rhombohedral ordered CdS0.25Se0.25Te0.5 (space group R3m); Stillinger-Weber (force field); bulk modulus B: 48 GPa
tetragonal Y-Co-Zn-Al compound YCoZnAl2 (space group I4mm); MACE-MPA-0 (machine-learned potential) (remark: doubtful: it relaxed to a cell whose proportions differ from the given one's by over 8%); lowest zone-centre optic mode frequency (negative when imaginary): 111.8 cm^-1
hexagonal lanthanum palladium silicide LaPdSi (space group P-6m2), -1.2% uniaxial deformation along [1-100]; HISS+SOC; near-Fermi-level density of states (DOS, window half-width ≈ 0.2 eV): 0.494 states/eV per atom; avg. Fermi velocity v_F: 5.655 10⁵ m/s; strain energy per atom: 0.850 meV/atom; uniaxial stress (tension positive): -1.007 GPa
trigonal Sr-La-Ag-Sn compound SrLaAg2Sn2 (space group P-3m1); LDA; theoretical bandgap energy: 0.00 eV
hexagonal Mo-Al compound Mo4Al3 (space group P6/mmm); r2SCAN+SOC; near-Fermi-level density of states (DOS, window half-width ≈ 0.2 eV): 0.548 states/eV per atom
LiScPb2O6 (space group R3); r2SCAN; formation energy per atom: -1.85 eV atom⁻¹
monoclinic SnPb4SeTe4 (space group C2/m), +2% uniaxial deformation along [001]; PBEsol; strain energy per atom: 1.667 meV/atom; uniaxial stress (tension positive): 0.851 GPa
cubic calcium silver arsenide Ca2AgAs (space group Fm-3m); HSE03 (remark: doubtful: the k-points may have missed a band edge, or a crossing of bands); theoretical E_g^dir: 0.301 eV
tetragonal ordered Cs0.5K0.25Rb0.25CaSb (space group I4mm), -1.5% uniaxial deformation along [100]; HSE06; theoretical bandgap energy: 2.13 eV
rhombohedral copper tin sulfide Cu3Sn2S2 (space group R-3m), lattice fixed to that of Pd3Sn2S2; PBEsol (remark: doubtful); near-Fermi-level density of states (DOS, window half-width ≈ 0.2 eV): 0.470 states/eV per atom
monoclinic B4AsP3 (space group Cm); MS-B86bl; average volume per atom: 12.3 Å³/atom
L10 MnNi (space group P4/mmm); MS2; formation energy per atom: -0.18 eV atom⁻¹
tetragonal tin cadmium mercury selenide SnCd2Hg2Se5 (space group I-4m2); PBEsol; formation energy per atom: -0.31 eV atom⁻¹
monoclinic tantalum titanium silicide TaTiSi4 (space group C2/m); HISS; theoretical bandgap energy: 0.00 eV
tetragonal Tl2PtBr4Cl2 (space group I4/mmm); r2SCAN+SOC (remark: doubtful); harmonic mean of the directional hole effective masses: 1.716 m0
tetragonal BeAg2SiS4 (space group I-42m); r2SCAN (remark: doubtful); harmonic mean of the directional hole effective masses: 1.197 m0